Computed values

formula; symmetry; method; volumetric mass density [g/cc]; energy relative to competing phases [meV/atom]; E_coh [eV/atom]; total density of states (TDOS) at E_F [per eV per atom]
Ti8CN2; No. 12; r2SCAN meta-GGA; 4.68; 86; 5.89; 0.40